formula; symmetry; case; lab value; functional; remark; result
Na₂InBiI₆; R3, rhombohedral; -; -; TASK; -; hole mass (harmonic mean over directions) 0.513 m_e
Ca2NF; R-3m; -; -; BLYP; -; calculated band gap 1.9 eV
LaPd2Al; R-3m; -; -; hybrid DFT (HSE06); -; formation energy -1.0 eV/atom
SrLiCu₂; R3̄m, rhombohedral; -; -; DFT (r2SCAN); -; volume 21 Å³/atom
In₂Al₄P₃As₃; P3m1, trigonal; (0001) biaxial strain, ε_∥ = +2%, ε_⊥ = 0; -; PBE0; -; calculated smallest direct gap 2.271 eV
BaSn₂S₃; I4/mmm, tetragonal; -; -; DFT-PBEsol; doubtful: the gap is so narrow that the bands may be inverted; electron effective mass 0.10 m_e
W₁₀CuAg; Immm, orthorhombic; -; -; PET-OMat-S (machine-learned potential); -; formation energy 0.3 eV/atom
AlSiP; P3m1; -4.5% biaxial strain in the (0001) plane, other dimensions held; -; hybrid DFT (HSE06); -; calculated smallest direct gap 2.844 eV
TiWPtAl₃; Amm2, orthorhombic; under uniaxial strain of -1% in the [010] direction; -; PET-MAD-S 1.6 (machine-learned potential); without LO-TO splitting; highest zone-center phonon 384 cm-1
Rb₃TeF; Pm3̄m, cubic; (001) plane strained biaxially by +3%; -; DD-r2SCANH+SOC; -; calculated smallest direct gap 3.700 eV
SrIr₂As₂; I4/mmm, tetragonal; -; -; DFT (r2SCAN); -; density of states within about 0.2 eV of the Fermi level 0.401 states/eV per atom
fluorite-type cobalt disilicide; -; -; CoSi2 (Fm-3m): bulk modulus 158 GPa (298 K, 660 A film on Si(100), from fitted C11 and C12, Brillouin scattering); DFT-PBEsol; -; bulk modulus 196 GPa
Mg₂LaTaO₆; C2/m, monoclinic; -; -; r2SCAN+D3(BJ); -; electron effective mass 0.62 m_e
AlBNAs; Pmm2; -; -; r2SCAN+SOC; -; "density of states within about 0.2 eV of the Fermi level 0.189 states/eV per atom; mean Fermi velocity 8.442 10⁵ m/s"
Ca₂AlBiO₆; R3, rhombohedral; -; -; DFT (r2SCAN); -; volume 13 Å³/atom
W₄Nb₃Mo; Cm, monoclinic; (001) plane strained biaxially by +1.5%; -; DFT (r2SCAN); -; "lattice constant a 5.634 Å; lattice constant b 9.195 Å; lattice constant c 5.504 Å; density 13.74 g/cm³; mean distance to the nearest neighbour 2.733 Å; shortest distance from W to its first shell of neighbours 2.729 Å"
HfNbCGa; P6₃mc, hexagonal; -; -; HISS; -; density of states within about 0.2 eV of the Fermi level 0.218 states/eV per atom
NiSiS₃; C2/m, monoclinic; -; -; rVV10; -; "hole mass (harmonic mean over directions) 1.798 m_e; shear modulus (Hill average) 14.06 GPa; Young's modulus (Hill average) 36.59 GPa; Poisson's ratio (Hill average) 0.301"
zinc-blende mercury selenide; F4̄3m, cubic; (110) biaxial strain, ε_∥ = +2%, ε_⊥ = 0; -; DFT-PBEsol; -; lowest optical phonon at the zone centre (negative if imaginary) 110.3 cm⁻¹
Zr2AlO; P63/mmc; -; -; DFT (r2SCAN); -; calculated band gap 0.0 eV
WNb₂C₂Si; P6₃/mmc, hexagonal; -; -; DFT-PBEsol; -; "density 9.363 g/cm³; mean distance to the nearest neighbour 2.260 Å; lattice constant a 3.109 Å; lattice constant c 17.87 Å; mean distance from the Nb site to its 3 nearest neighbours 2.172 Å"
Ca2RuZn3; R-3m; -; -; DFT-PBEsol; -; "lowest optical phonon at the zone centre (negative if imaginary) 117.2 cm⁻¹; resistivity from phonons at 300 K (in the basal plane) 43.85 μΩ cm; resistivity from phonons at 300 K (along c) 30.44 μΩ cm; electron-phonon coupling constant λ 0.375; electrons' mean free path at 300 K 6.093 nm"
HfMo3Zr2C2N4; Amm2; -; -; DFT (LDA); doubtful: it includes the strain energy of another functional's geometry; formation energy -1.1 eV/atom
Cd₄SSe₃; R3m, rhombohedral; (0001) biaxial strain, ε_∥ = +2%, ε_⊥ = 0; -; HISS; -; "calculated smallest direct gap 1.888 eV; energy relative to the unstrained cell 8.627 meV/atom; mean in-plane stress, positive in tension 2.404 GPa"